Simulation summary

crystal & symmetry & system & method & remark & result \\
\hline
NaBaPdH$_3$ & P6$_3$/mmc & self-trapped hole (STH) & DFT-r2SCAN & no self-trapped carrier was found & E$_{ST}$ 0.00 eV \\
MgS & R3m & self-trapped hole (STH) & DFT-r2SCAN & - & E$_{ST}$ 0.32 eV; height of the level above the top of the valence band 1.80 eV; energy cost of the lattice distortion 1.48 eV; hopping energy barrier E$_{hop}$ 0.20 eV \\
Ba3CaSi2 & Ibam & self-trapped electron & DFT-r2SCAN & no self-trapped carrier was found & E$_{ST}$ 0.00 eV \\
InGaS$_3$ & Cmc2$_1$ & self-trapped hole (STH) & r2SCAN+rVV10 & - & E$_{ST}$ 0.09 eV; height of the level above the top of the valence band 0.50 eV; energy cost of the lattice distortion 0.41 eV \\
ordered Bi$_2$Se$_{1.5}$S$_{1.5}$ & Pmc2$_1$ & excess electron self-trapped as a small polaron & r2SCAN+rVV10 & no self-trapped carrier was found & E$_{ST}$ 0.00 eV \\
ZnAu2F8 & P21/c & self-trapped electron & DFT-r2SCAN & - & E$_{ST}$ 0.80 eV; energy level below the conduction band minimum 1.82 eV; energy cost of the lattice distortion 1.02 eV; hopping energy barrier E$_{hop}$ 0.39 eV \\
ordered AgGaSe$_{0.5}$S$_{1.5}$ & C2 & excess electron self-trapped as a small polaron & DFT-r2SCAN & no self-trapped carrier was found & E$_{ST}$ 0.00 eV \\
YGG (Y$_3$Ga$_5$O$_{12}$) & - & self-trapped hole (STH) & DFT-r2SCAN & - & E$_{ST}$ 0.60 eV; height of the level above the top of the valence band 2.00 eV; energy cost of the lattice distortion 1.40 eV \\
ordered ZnSe$_{0.75}$S$_{0.25}$ & R3m & excess electron self-trapped as a small polaron & DFT-r2SCAN & no self-trapped carrier was found & E$_{ST}$ 0.00 eV \\
Cu$_4$SiP$_8$ & I4$_1$/a & self-trapped hole (STH) & DFT-r2SCAN & no self-trapped carrier was found & E$_{ST}$ 0.00 eV \\
C$_8$H$_8$O$_2$ & P2$_1$/c & self-trapped hole (STH) & r2SCAN+rVV10 & - & E$_{ST}$ 0.26 eV; height of the level above the top of the valence band 1.16 eV; energy cost of the lattice distortion 0.90 eV; hopping energy barrier E$_{hop}$ 0.23 eV \\
C$_9$H$_{10}$N$_4$S$_2$ & P$\bar{1}$ & self-trapped hole (STH) & r2SCAN+rVV10 & - & E$_{ST}$ 0.22 eV; height of the level above the top of the valence band 0.64 eV; energy cost of the lattice distortion 0.42 eV \\